We ran PBEsol on BaNdV<sub>2</sub>O<sub>5</sub> (P4/mmm) (in the BaNdMn<sub>2</sub>O<sub>5</sub> lattice) and found that its computed band gap is 0.00 eV. When CaLa2HfO6 (R-3) is calculated with vdW-DF-cx, the computed band gap is 4.41 eV. We ran PBEsol+DMFT on MnIrO4 (P21) (on the lattice of MnCoO4) and found that its computed band gap is 0.00 eV. When C12H8AgN5O3 (#5) (at 4.5 GPa) is calculated with HSE06+D3(BJ), the computed band gap is 2.93 eV. When Hf<sub>3</sub>SnO<sub>8</sub> (R-3m) is calculated with HSE06, the computed band gap is 4.29 eV. When cubic cadmium sulfide (F-43m) is calculated with mBEEF, the computed band gap is 1.83 eV. Experimentally, it has a band gap of 2.42 eV (sphalerite, 298 K). When Ga<sub>4</sub>AlAsBi<sub>4</sub> (Imm2) is calculated with LDA, the computed band gap is 0.00 eV. When Sr2Sn2SeS3 (I4/mmm) is calculated with r2SCAN (remark: doubtful: the gap is so narrow that the bands may be crossed or inverted), the computed band gap is 0.13 eV. We ran HSE12 on SnGe<sub>4</sub>C<sub>7</sub> (P3m1) and found that its computed band gap is 0.00 eV. When CGeSi<sub>3</sub> (Imm2) is calculated with WC, the computed band gap is 0.00 eV. We ran r2SCAN on Ga7N2As3Sb2 (R3m) (at 0.5 GPa) and found that its computed band gap is 0.00 eV. When C<sub>6</sub>H<sub>11</sub>I<sub>3</sub>N<sub>2</sub>O (P2<sub>1</sub>/c) (under 2 GPa pressure) is calculated with PBEsol, the computed band gap is 1.98 eV. When Zr<sub>2</sub>W<sub>2</sub>N<sub>3</sub> (C2/m) (ε_[100] = +1.6%, uniaxial) is calculated with WC, the computed band gap is 0.00 eV. We ran PBEsol on V<sub>4</sub>Zr (I4/m) and found that its computed band gap is 0.00 eV. We ran DD-r²SCANH on chalcopyrite copper aluminum diselenide ((100)-plane biaxial strain: +3%, cell clamped out of plane) and found that its computed band gap is 2.04 eV. When unstrained CuAlSe2 (chalcopyrite, I-42d) is measured, the band gap is 2.65 eV (110 K). When C<sub>20</sub>H<sub>8</sub>N<sub>2</sub>S<sub>4</sub> (P2<sub>1</sub>/c) (under 1 GPa pressure) is calculated with DD-RSH-CAM, the computed band gap is 3.46 eV.